DFT results

When the conversion of surface-bound SiC(CH₃)(NCH₃)₂ to Me-amd and atomic silicon adsorbates on cobalt (0001) (Me-amd: N,N'-dimethylacetamidinate) is calculated with harmonic transition-state theory on r2SCAN+rVV10//rev-vdW-DF2 (remark: the same calculation in rev-vdW-DF2 missed its lab check on barriers; no saddle was found on the path), the log10 kf(200 °C) in s⁻¹ is 13.0, the log10 kf(300 °C) in s⁻¹ is 13.1, the log10 kf(400 °C) in s⁻¹ is 13.1 and the log10(k_rev/s⁻¹) at 300 °C, per site at unit coverages is 5.1. We ran r2SCAN+rVV10 on an unsupported orthorhombic TiO₂(100) film (α-PbO₂ type, Pbcn, 6 cation layers) (indexed on a 4.5 × 5.5 × 4.9 Å cell, with 1 H2O taken up on each face per 27 Å² cell) (remark: this method missed its lab check) and found that its surface energy σ (mean of both faces, relative to the crystal and free H2O at 0 K) is 0.74 J/m^2 and its adsorption energy per H₂O relative to the bare film (negative if favorable) is -1.646 eV. We ran r2SCAN on HSE06 geometries on a carbon atom occupying an oxygen lattice site paired with a tin atom occupying an indium lattice site in bixbyite In₂O₃ (space group Ia-3) (charge 0, spin 1/2, on the In site with 6 O at a mean 2.18 Å, about C1 symmetry, nucleus: Sn with 5 O at 2.09 to 2.16 Å and 1 C at 2.12 Å, part of the defect, 2.12 Å from the atom with the most spin) and found that its integrated spin magnetization in the atom's Voronoi volume is -0.002 electrons. When a phosphorus atom occupying a sulfur lattice site in sphalerite (ZnS) (net spin 1 μB at charge +2 and 0 μB at charge +1) is calculated with HSE06 + one-dimensional multiphonon theory (remark: one charge is never the lowest (negative U); such values missed their lab check badly, and real capture can be far faster), the σp (direct multiphonon, 300 K, q = +1) is 2e-19 cm², the σp (direct multiphonon, 150 K, q = +1) is 4.8e-22 cm², the σp (direct multiphonon, 450 K, q = +1) is 1.9e-18 cm², the nonradiative hole capture coefficient at 300 K, direct multiphonon emission, for a centre initially in charge state +1 is 2.3e-12 cm³/s and the Ea of the hole-capture cross-section σp(T) around 300 K (initial charge state q = +1) is 0.17 eV.